First-principles data

Task: estimate the DD-PBE0 on r2SCAN geometries result for an extra Mg atom in amorphous MgSiO3 (charge 0, mean over cells' lowest sites) (remark: not checked against measurements; a learned potential made the glass).
Answer: solution energy (against a free Mg atom) -1.77 eV

Task: estimate the HSE06 result for Ti_Mo with an adjacent Se vacancy in freestanding single-layer 2H-MoSe2 (remark: a lower bound, as the guest's own compounds aren't counted; not checked against measurements).
Answer: formation energy when neutral (Mo-rich, with Ti from hcp Ti) 1.01 eV and formation energy when neutral (Se-rich, with Ti from hcp Ti) -0.14 eV